[HSE06+D3(BJ)] SnBrI3 [P2_1], under 3 GPa pressure (remark: doubtful): computed bandgap = 2.15 eV